First-principles data

At the DFT (r2SCAN) level, interstitial H near the interface of HfO2 on In-terminated InP(001) (1.3 Å into the InP from interface 2, the lower cation-terminated (001) face of InP against HfO2, bonded to 1 O at charge +1, bonded to 1 Hf + 1 In at charge -1) (remark: one site in one model; one charge is only metastable; its depth differs with its charge; the same calculation in HSE06 missed its lab check) shows a thermodynamic charge transition level ε(+1/0) referenced to the InP valence band maximum of 2.80 eV and a thermodynamic charge transition level ε(+1/-1) referenced to the InP valence band maximum of 1.67 eV.